Task: estimate the r2SCAN result for a tellurium-on-phosphorus substitution in YAlPAs [#25] (1 in 8).
Answer: a-axis length 4.136 Å, unit cell dimension b 4.163 Å, c 6.320 Å, ⟨d_NN⟩ (dopant site, 4-fold coordination) 2.883 Å and volume change per atom 1.748 %

Task: estimate the r2SCAN+rVV10 result for a nickel-on-vanadium substitution in VMoN2 [#194] (1 in 8).
Answer: substitution energy E_sub 4.83 eV

Task: estimate the MACE-MPA-0 (machine-learned potential) result for Li3Cl2I [#139].
Answer: formation enthalpy -1.66 eV/atom

Q: What does PBE+D3(BJ) give for a neutral bismuth vacancy in BiSbTe3 [#160] (35-atom cell)?
A: The average outward relaxation of the first-neighbor shell around the defect is -0.084 Å and the maximum host-atom displacement is 0.150 Å.

Q: What does PBE give for the (100) surface of FePtNi [Imm2] (6.7 Å film)?
A: The surface energy is 2.04 J m-2.

Q: What does PBEsol give for the (10-10) surface of WTeO6 [R-3] (5.9 Å film)?
A: The average nearest-neighbor distance is 1.797 Å, the film thickness measured between the outermost atomic centers is 6.871 Å and the minimum distance between any two atoms is 1.690 Å.

Q: What does PBEsol give for a neutral Mn vacancy in BaMnO3 [P63mc] (30-atom cell)?
A: The M_tot per cell is 11 Bohr magnetons and the largest local magnetic moment (spin contribution) is 2.576 Bohr magnetons.

Task: estimate the PBE result for a cadmium-on-manganese substitution (next to 2 Mn and 6 Te) in Mn3PdTe4 [#12] (1 in 12).
Answer: a-axis length 14.17 Å, unit cell dimension b 4.194 Å, c 7.240 Å, ⟨d_NN⟩ (dopant site, 8-fold coordination) 3.008 Å and volume change per atom 1.977 %

Task: estimate the MACE-MPA-0 (machine-learned potential) result for a zirconium-on-titanium substitution in CuTi2S4 [#141] (1 in 8).
Answer: substitution energy E_sub -0.50 eV

Task: estimate the HSE06 result for GeBi2Te4 [#166].
Answer: computed minimum direct band gap 0.869 eV
Experiment gives GeBi2Te4 (R-3m) a band gap of 0.18 eV.

Q: What does rVV10 give for an AuCu3-type YIn3(111) slab [#221] (5.3 Å film)?
A: The work function is 3.72 eV.

Task: estimate the PBE result for a β-tin Si(110) slab (11.9 Å film).
Answer: work function 4.72 eV
Measurements on Si (Fd-3m) find a work function of 4.7 eV (single crystal, (110) face, clean reconstructed surface).